Calculated properties

ordered Cs$_{0.5}$Rb$_{0.5}$F (P4/mmm) by DFT (PBE) → energy of formation -2.64 eV per atom
AuMg$_{4}$As$_{3}$ (gold magnesium arsenide) (P-6m2) by revPBE → energy of formation -0.26 eV per atom
HfZrTi$_{2}$O$_{8}$ (hafnium zirconium titanium oxide) (Imm2) by DFT (PBE) → energy of formation -3.19 eV per atom
rubidium tetrafluoroaluminate (Pmmn) by DFT (r2SCAN) → energy of formation -3.68 eV per atom
NbV$_{2}$Si$_{6}$ (niobium vanadium silicide) (C222) by DFT (PBEsol) → energy of formation -0.59 eV per atom
CaCu$_{3}$Zn$_{2}$ intermetallic (Cmmm) by DFT (PBEsol) (remark: doubtful: it includes the strain energy of another functional's geometry) → energy of formation -0.18 eV per atom
CrMoNi6 (Pmm2) by DFT (PBE) → energy of formation -0.05 eV per atom
HgZn$_{2}$Se$_{3}$ (mercury zinc selenide) (Immm) by PBE+D3 → energy of formation -0.32 eV per atom
tungsten trisulfide (P4/nmm) by PBE+D3(BJ) → energy of formation -0.11 eV per atom
GeSi$_{2}$O$_{6}$ (C2) by DFT (PBEsol) (remark: doubtful: it includes the strain energy of another functional's geometry) → energy of formation -2.38 eV per atom
TaZrN$_{2}$ (tantalum zirconium nitride) (P-6) by DFT (PBEsol) → energy of formation -1.50 eV per atom
PbBi2ZrO6 (Pmm2) by DFT (PBEsol) → energy of formation -1.68 eV per atom
HfWO$_{4}$ (hafnium tungsten oxide) (I-4m2) by DFT (LDA) → energy of formation -2.90 eV per atom
TiSiC$_{2}$ (P3m1) by rSCAN (remark: doubtful: it includes the strain energy of another functional's geometry) → energy of formation -0.26 eV per atom
La$_{2}$TiScO$_{6}$ (lanthanum titanium scandium oxide) (R-3) by DFT (PBE) → energy of formation -3.36 eV per atom
SrMgBr$_{4}$ (strontium magnesium bromide) (P4/mmm) by DFT (PBE) → energy of formation -1.70 eV per atom
ordered CdSe$_{0.5}$Te$_{0.5}$ (R-3m) by DFT (PBEsol) → energy of formation -0.35 eV per atom
Pb3SnTi2O9 (Pmm2) by revTPSS (remark: doubtful: it includes the strain energy of another functional's geometry) → energy of formation -2.03 eV per atom
MgGe2TeO6 (Fm-3m) by DFT (PBE) → energy of formation -1.14 eV per atom
fluorite-type SnO2 (Fm-3m) by DFT (PBEsol) → energy of formation -1.54 eV per atom [experiment: SnO2 (rutile, P42/mnm): formation enthalpy -138.8 kcal/mol]
GaB$_{5}$N$_{5}$P (P3m1) by PET-OMat-S (machine-learned potential) → energy of formation -0.55 eV per atom
CoNiSn2 (P4/mmm) by DFT (PBE) → energy of formation 0.09 eV per atom
CrMnSb$_{2}$ (chromium manganese antimonide) (Pnnm) by DFT (LDA) (remark: doubtful: it includes the strain energy of another functional's geometry) → energy of formation 0.19 eV per atom
Sc$_{2}$Bi$_{2}$AsCl (P3m1) by DFT (LDA) (remark: doubtful: it includes the strain energy of another functional's geometry) → energy of formation -0.67 eV per atom